DFT results

Q: What does PBE+D3(BJ) give for zirconium disulfide [P63/mmc, no. 194]?
A: The energy per atom referenced to the Fm-3m structure is -41.76 meV atom⁻¹.